Calculated properties

At the r²SCAN level, a neutral In vacancy in Sr3InO (Pmma) (30-atom cell) shows a mean outward NN displacement Δr around the defect of 0.069 Å and a largest host-atom relaxation distance of 0.129 Å.
At the PBEsol level, a neutral Al vacancy (site 3 of 4) in trigonal Al (P31m) (54 atoms per supercell) shows a mean outward NN displacement Δr around the defect of -0.038 Å and a largest host-atom relaxation distance of 0.127 Å.
At the r²SCAN level, a neutral Zr-site vacancy (site 3 of 4) in monoclinic Zr7C2N5 (C2/m) (42 atoms per supercell) shows a mean outward NN displacement Δr around the defect of 0.143 Å and a largest host-atom relaxation distance of 0.164 Å.
At the r²SCAN level, a neutral Cd-site vacancy (next to 2 S and 2 Se) in orthorhombic ordered CdS0.25Se0.75 (Amm2) (32 atoms per supercell) shows a mean outward NN displacement Δr around the defect of -0.077 Å and a largest host-atom relaxation distance of 0.149 Å.
According to r²SCAN, neutral Ge on the Mn site in trigonal Mn2Ga2Ge (P-3m1) (30 atoms per supercell) has a mean outward NN displacement Δr around the defect of 0.053 Å and a largest host-atom relaxation distance of 0.340 Å.
According to PBEsol, a neutral Te-site vacancy (next to 3 Pb, 2 Sn and 1 Zn) in triclinic Pb4SnZnTe6 (P1) (36 atoms per supercell) has a mean outward NN displacement Δr around the defect of -0.002 Å and a largest host-atom relaxation distance of 0.655 Å.
At the r²SCAN level, a neutral Al-site vacancy in tetragonal Ag5Al4 (I4/mmm) (27 atoms per supercell) shows a mean outward NN displacement Δr around the defect of -0.029 Å and a largest host-atom relaxation distance of 0.138 Å.
According to r²SCAN, neutral Si on the Ga site in cubic PtGaSi (F-43m) (48 atoms per supercell) has a mean outward NN displacement Δr around the defect of -0.101 Å and a largest host-atom relaxation distance of 0.101 Å.
At the r²SCAN level, neutral Ru on the Co site in tetragonal Ti3TaRu3Co (P4mm) (32 atoms per supercell) shows a mean outward NN displacement Δr around the defect of 0.015 Å and a largest host-atom relaxation distance of 0.028 Å.
According to r²SCAN, a neutral La-site vacancy in monoclinic La2Ag3Cu2 (C2/m) (28 atoms per supercell) has a mean outward NN displacement Δr around the defect of -0.073 Å and a largest host-atom relaxation distance of 0.298 Å.
According to r²SCAN, a neutral Al-site vacancy in cubic Y2ZnAl (Fm-3m) (32 atoms per supercell) has a mean outward NN displacement Δr around the defect of -0.051 Å and a largest host-atom relaxation distance of 0.051 Å.
According to r²SCAN, neutral Cu on the Zn site in tetragonal PdCuZn2 (P4/mmm) (32 atoms per supercell) has a mean outward NN displacement Δr around the defect of -0.017 Å and a largest host-atom relaxation distance of 0.051 Å.
At the r²SCAN level, a neutral Te-site vacancy (next to 1 Cu and 2 Pt) in monoclinic PtCuTe4 (P2/m) (48 atoms per supercell) shows a mean outward NN displacement Δr around the defect of 0.064 Å and a largest host-atom relaxation distance of 0.218 Å.
At the r2SCAN+rVV10 level, neutral Mo on the W site (site 1 of 2) in trigonal W2MoTe6 (P3m1) (36 atoms per supercell) shows a mean outward NN displacement Δr around the defect of -0.001 Å and a largest host-atom relaxation distance of 0.007 Å.
At the r²SCAN level, neutral Pt on the Zn site (site 2 of 2) in tetragonal TaPt4Zn3 (P4/mmm) (32 atoms per supercell) shows a mean outward NN displacement Δr around the defect of 0.035 Å and a largest host-atom relaxation distance of 0.079 Å.
At the r2SCAN+D3(BJ) level, a neutral Hf-site vacancy (site 2 of 3) in trigonal Hf3ZrS6Se2 (P3m1) (48 atoms per supercell) shows a mean outward NN displacement Δr around the defect of -0.260 Å and a largest host-atom relaxation distance of 1.721 Å.
According to r²SCAN, a neutral Al vacancy in AuAl (P4/nmm) (32-atom cell) has a mean outward NN displacement Δr around the defect of -0.052 Å and a largest host-atom relaxation distance of 0.146 Å.
At the r²SCAN level, a neutral Ba-site vacancy in orthorhombic BaPd2Al5 (Immm) (32 atoms per supercell) shows a mean outward NN displacement Δr around the defect of -0.043 Å and a largest host-atom relaxation distance of 0.118 Å.
At the r²SCAN level, a neutral Zr-site vacancy in cubic Zr6AgIn (Pm-3) (32 atoms per supercell) shows a mean outward NN displacement Δr around the defect of -0.020 Å and a largest host-atom relaxation distance of 0.270 Å.
At the r²SCAN level, neutral Ga on the Pd site in trigonal Y2Pt3PdGa2 (P3m1) (32 atoms per supercell) shows a mean outward NN displacement Δr around the defect of 0.004 Å and a largest host-atom relaxation distance of 0.271 Å.
At the r²SCAN level, a neutral Cd-site vacancy (next to 4 Se) in rhombohedral MgCd5S2Se4 (R3) (24 atoms per supercell) shows a mean outward NN displacement Δr around the defect of -0.158 Å and a largest host-atom relaxation distance of 0.225 Å.
According to r²SCAN, neutral Cd on the Zn site in tetragonal MgCdZn2O4 (P-42m) (32 atoms per supercell) has a mean outward NN displacement Δr around the defect of 0.189 Å and a largest host-atom relaxation distance of 0.189 Å.
At the r²SCAN level, a neutral Ir-site vacancy (next to 10 Ir and 2 V) in cubic VIr7 (Fm-3m) (32 atoms per supercell) shows a mean outward NN displacement Δr around the defect of -0.028 Å and a largest host-atom relaxation distance of 0.074 Å.
At the r²SCAN level, a neutral Y-site vacancy in tetragonal YAu4Sn (P4/mmm) (24 atoms per supercell) shows a mean outward NN displacement Δr around the defect of -0.089 Å and a largest host-atom relaxation distance of 0.142 Å.
According to r2SCAN+D3(BJ), a neutral Hf-site vacancy (next to 2 S and 4 Se) in monoclinic HfZrS2Se2 (P2/m) (24 atoms per supercell) has a mean outward NN displacement Δr around the defect of -0.175 Å and a largest host-atom relaxation distance of 1.343 Å.
At the r²SCAN level, a neutral Ni-site vacancy (11-fold site) in tetragonal Ni5GeSi (P4/mmm) (28 atoms per supercell) shows a mean outward NN displacement Δr around the defect of -0.029 Å and a largest host-atom relaxation distance of 0.114 Å.
According to r²SCAN, a neutral Ru-site vacancy (14-fold site) in tetragonal VRu3Si2 (P4/mmm) (24 atoms per supercell) (remark: doubtful: the result may have an error that comes from the set-up or the analysis) has a mean outward NN displacement Δr around the defect of -0.054 Å.
At the r²SCAN level, a neutral Pt-site vacancy (site 2 of 3) in rhombohedral SrPt3 (R-3m) (36 atoms per supercell) shows a mean outward NN displacement Δr around the defect of -0.017 Å and a largest host-atom relaxation distance of 0.129 Å.
At the r²SCAN level, a neutral Si-site vacancy (next to 4 Si, 1 Ti and 3 V) in monoclinic TiVSi4 (C2/m) (36 atoms per supercell) shows a mean outward NN displacement Δr around the defect of -0.025 Å and a largest host-atom relaxation distance of 0.203 Å.
At the r²SCAN level, a neutral Si-site vacancy (site 2 of 2) in monoclinic ordered Sn0.125Ge0.625Si0.25 (Pm) (32 atoms per supercell) shows a mean outward NN displacement Δr around the defect of -0.376 Å and a largest host-atom relaxation distance of 1.135 Å.
According to HSE06, neutral Zn on the Mg site (site 1 of 2) in monoclinic Mg2SnZnO4 (Pm) (32 atoms per supercell) has a mean outward NN displacement Δr around the defect of 0.008 Å and a largest host-atom relaxation distance of 0.024 Å.
At the r2SCAN+D3(BJ) level, a neutral Sb vacancy (site 3 of 4) in Sb4SSe3Te2 (Cm) (30-atom cell) shows a mean outward NN displacement Δr around the defect of 0.084 Å and a largest host-atom relaxation distance of 0.241 Å.